Calculated properties

At the HSE06 level, aluminum-site vanadium in alpha-Al2O3 (charge -1, spin 3/2, about C3 symmetry, nucleus: Al with 6 O at 1.86 to 1.99 Å, 3.51 Å from the atom with the most spin, mean of 3 alike) (remark: the isotropic part lacks core polarization) shows a ²⁷Al isotropic hyperfine coupling constant of 4.12 MHz and an axial part b of the aluminum-27 hyperfine interaction (A∥ = A_iso + 2b) of 0.61 MHz.
According to DD-PBE0 on HSE06 geometries, aluminum-site yttrium next to an aluminum vacancy in AlN (charge 0, spin 3/2, about Cs symmetry, nucleus: Al with 4 N at 1.87 to 1.89 Å, 1.87 Å from the atom with the most spin, mean of 2 alike) (remark: the isotropic part lacks core polarization) has a ²⁷Al isotropic hyperfine coupling constant of -9.37 MHz and an axial part b of the aluminum-27 hyperfine interaction (A∥ = A_iso + 2b) of 0.39 MHz.